Simulation summary

According to HSE06, a Hf atom (bonded to 7 O at 2.05 to 2.31 Å; 0.5 Å into the amorphous HfO2 from the interface) in a stack of amorphous HfO2 on amorphous InGaZn4O7 (remark: one small model of the interface) has a q_Hf (IAO, ground state) of 1.52 e.
According to HSE06, a Hf atom (bonded to 7 O at 2.07 to 2.26 Å; 5.2 Å into the amorphous HfO2 from the interface at the N face (000-1) of GaN) in a stack of GaN(0001)–HfO2 interface structure (remark: one small model of the interface) has a q_Hf (IAO, ground state) of 1.59 e.
According to HSE06, a Hf atom (bonded to 6 O at 1.95 to 2.23 Å and 1 H at 2.43 Å; bonded to the added H; 1.1 Å into the monoclinic HfO2 from the interface) at interstitial H (charge -1; 0.8 Å into the amorphous SiO2 from the interface) in a stack of layer of (001)-oriented m-HfO2 with an amorphous SiO2 underlayer (remark: one small model of the interface) has a q_Hf (IAO, ground state) of 1.54 e.
According to HSE06 on HSE06+D3(BJ) geometries, a Hf atom (bonded to 7 O at 2.09 to 2.32 Å; 5.5 Å into the amorphous HfO2 from the interface) in a stack of single-layer MoS2 with an amorphous HfO2 overlayer (remark: one small model of the interface) has a q_Hf (IAO, ground state) of 1.56 e.
At the HSE06 level, a Hf atom (bonded to 6 O at 1.95 to 2.48 Å; 0.8 Å into the amorphous SiO2 from the SiO2/Hf0.5Zr0.5O2 interface nearest the channel's lower face) in a stack of Hf0.5Zr0.5O2/SiO2/Si(001) (remark: one small model of the interface) shows a q_Hf (IAO, ground state) of 1.65 e.
At the HSE06 level, a Hf atom (bonded to 6 O at 1.99 to 2.71 Å; 3.6 Å from the defect's centre; 0.7 Å into the amorphous HfO2 from the interface) at an O vacancy (charge +2; 4.1 Å into the amorphous HfO2 from the interface) in a stack of amorphous HfO2 film on amorphous Al2O3 (remark: one small model of the interface) shows a q_Hf (IAO, ground state) of 1.66 e.
According to HSE06, a Hf atom (bonded to 6 O at 1.95 to 2.18 Å; 0.2 Å into the amorphous Hf0.5Zr0.5O2 from the interface) in a stack of amorphous Hf0.5Zr0.5O2 film on amorphous SiO2 (remark: one small model of the interface) has a q_Hf (IAO, ground state) of 1.59 e.
According to HSE06, a Hf atom (bonded to 7 O at 2.05 to 2.44 Å; 2.5 Å into the amorphous HfO2 from the interface) in a stack of HfO2 on Ge(001) (remark: one small model of the interface) has a q_Hf (IAO, ground state) of 1.58 e.
At the HSE06 level, a Hf atom (bonded to 6 O at 2.05 to 2.22 Å; 3.9 Å into the amorphous HfO2 from the SiO2/HfO2 interface nearest the channel's upper face) in a stack of HfO2/SiO2 on Si(001) (model 2) (remark: one small model of the interface) shows a q_Hf (IAO, ground state) of 1.51 e.
At the HSE06 level, a Hf atom (bonded to 6 O at 2.03 to 2.13 Å; 4.1 Å into the amorphous HfO2 from the interface) in a stack of GaAs(110)–HfO2 interface structure (remark: one small model of the interface) shows a q_Hf (IAO, ground state) of 1.48 e.
According to HSE06, a Hf atom (bonded to 5 O at 1.94 to 2.26 Å; 2.0 Å from the defect's centre; 2.6 Å into the amorphous HfO2 from the interface) at an O vacancy (charge +2; 4.2 Å into the amorphous HfO2 from the interface) in a stack of HfO2 on Si(001) (remark: one small model of the interface; includes a wider rearrangement of the stack; atoms move off their sites; the defect has rebonded away from its first site; not converged with the cell's size) has a q_Hf (IAO, ground state) of 1.62 e.
According to HSE06 on HSE06+D3(BJ) geometries, a Hf atom (bonded to 8 O at 1.93 to 2.74 Å; 1.9 Å from the defect's centre; 2.9 Å into the amorphous HfO2 from the interface) at an O dangling bond (backed by two Hf) (charge -1; 1.5 Å into the amorphous HfO2 from the interface) in a stack of amorphous HfO2 on monolayer WSe2 (remark: one small model of the interface) has a q_Hf (IAO, ground state) of 1.57 e.
At the HSE06 level, a Hf atom (bonded to 5 O at 1.93 to 2.08 Å; 3.4 Å into the amorphous HfO2 from the interface) in a stack of amorphous La2O3 on amorphous HfO2 (remark: one small model of the interface) shows a q_Hf (IAO, ground state) of 1.46 e.